## CuSnBi (F-43m, cubic)
PET-OMAD-S (machine-learned potential) results
volume per atom: 24 Å³ per atom

## Sc2Cu3Ga (R-3m)
OFR2 results
density of states N(E) averaged over approximately EF ± 0.2 eV: 0.625 states/eV per atom

## AgLiHgSiTe4 (I-4)
DFT-PBEsol results
calculated Eg: 0.5 eV

## NdFe2Si2 (I4/mmm, tetragonal)
LDA (VWN) results
magnetic moment per atom: 0.6 Bohr magnetons per atom

## Tl2MnSnS4 (I-42m)
DFT (LDA) results
magnetic moment per atom: 0.0 Bohr magnetons per atom

## stannite Cu2HgSiTe4 (I-42m), +2% biaxial strain in the (110) plane
HISS+SOC results
calculated Eg: 0.7 eV

## TaN2F4 (P-1, triclinic), ε = +3% along [001], all other strain components zero
HSE12s results
calculated Eg: 0.0 eV

## CaSr3Zn2 (P4mm, tetragonal)
HISS results
density of states N(E) averaged over approximately EF ± 0.2 eV: 0.840 states/eV per atom

## Pd2CuAl (P4/mmm, tetragonal)
TM results
density of states N(E) averaged over approximately EF ± 0.2 eV: 0.190 states/eV per atom
average band velocity magnitude at EF: 7.068 10⁵ m/s

## TaPtGe (P2_1/m, monoclinic)
DFT-PBEsol results
average Ta-site bond length (12 nearest neighbors): 2.831 Å

## trigonal barium silicide
HSEsol results
calculated Eg: 0.0 eV
observed: BaSi2 (orthorhombic): band gap 1.3 eV (polycrystal, resistivity vs temperature)

## InAl3Sb4 (P-4m2), on the lattice of GaAl3Sb4
SCAN results
hole conductivity effective mass (directional harmonic mean): 0.173 m0

## A15 Ti3Ir (Pm-3n), +3.6% biaxial strain in the (001) plane
DFT (LDA) results
density of states N(E) averaged over approximately EF ± 0.2 eV: 1.144 states/eV per atom
strain energy: 11.84 meV/atom
half-trace of the in-plane stress tensor (compression negative): 4.406 GPa

## AgHg2BSe4 (I-4), +1.6% biaxial strain in the (001) plane, other dimensions held
optPBE-vdW results
calculated Eg: 0.0 eV

## CaNi4GeP2 (P4/mmm, tetragonal)
DFT-PBEsol results
formation energy per atom: -0.7 eV/atom

## Ti6PtAl (Pm-3, cubic)
DFT (r2SCAN) results
formation energy per atom: -0.5 eV/atom

## BaSbO3 (R-3, rhombohedral)
r²SCAN+rVV10 results
volume per atom: 15 Å³ per atom

## Hf2VMo2 (R-3m, rhombohedral), ε = +3.6% along [11-20], all other strain components zero
DFT-PBEsol results
wavenumber of the lowest-lying optical phonon at the Brillouin zone centre (negative if imaginary): 119.5 1/cm

## In2AlPSb2 (Cm, monoclinic), under 1 GPa pressure
r²SCAN0 results
calculated smallest direct gap: 1.931 eV

## VCrRu2 (P4/mmm, tetragonal)
PBEsol+DMFT results
largest long-lived d-shell local moment in the paramagnetic state: 2.108 μB
instantaneous d-shell moment (maximum over sites): 2.800 μB

## TaPt (P4/mmm, tetragonal)
HSE12 results
density of states N(E) averaged over approximately EF ± 0.2 eV: 0.362 states/eV per atom
average band velocity magnitude at EF: 8.519 10⁵ m/s

## AgAl (P4/mmm, tetragonal)
DFT (LDA) results
calculated Eg: 0.0 eV

## HfGeO4 (hafnium germanate) (Pmmm, orthorhombic)
DFT-PBEsol results
remark: doubtful: two programs disagree under PBEsol
εs: 29

## Cu2CrInO4 (C2/m, monoclinic)
DFT-PBEsol results
remark: not the ground state
transverse wave speed cT in a polycrystalline solid: 2.698 km s⁻¹
Debye characteristic temperature from elastic data: 393.9 K

## Ca2Rh3As (R-3m, rhombohedral), +0.5% equibiaxial strain in (0001)
hybrid DFT (HSE06) results
remark: without LO-TO splitting
highest Γ-point phonon frequency: 264 1/cm

## HfTiSe4 (P2/m, monoclinic), +2% equibiaxial strain in (100)
r²SCAN+D3(BJ) results
strain energy: 8.145 meV/atom
half-trace of the in-plane stress tensor (compression negative): 2.717 GPa

## CsTe (Pbam)
revPBE0 results
calculated Eg: 2.5 eV

## Pt3Au2Cu (P-3m1), -1.5% uniaxial strain along [1-100], other dimensions held
DFT (LDA) results
calculated Eg: 0.0 eV

## hexagonal germanium oxide, +3% equibiaxial strain in (0001)
DFT (r2SCAN) results
calculated Eg: 4.1 eV
observed: unstrained GeO2 (hexagonal, quartz type, P3121): band gap 6.6 eV

## Zr2V2SnGe (Imma, orthorhombic)
hybrid DFT (HSE06) results
density of states N(E) averaged over approximately EF ± 0.4 eV: 0.343 states/eV per atom
shear modulus (VRH average): 58.49 GPa
E_VRH: 154.8 GPa
maximum phonon frequency at Γ (simulation cell): 303.3 1/cm
energy relative to the composition-weighted average of ZrVSn and ZrVGe in their P4/nmm forms: 25.23 meV/atom
Poisson's ratio (Voigt–Reuss–Hill average): 0.323

## ZnN6 (P2_1/c, monoclinic), +2% biaxial strain in (001), no Poisson relaxation
r²SCAN+D3(BJ) results
wavenumber of the lowest-lying optical phonon at the Brillouin zone centre (negative if imaginary): 26.70 1/cm

## Na2AlInH8 (Amm2, orthorhombic)
DFT (r2SCAN) results
mean nearest-neighbour (NN) distance of aluminum for a coordination number of 4: 1.626 Å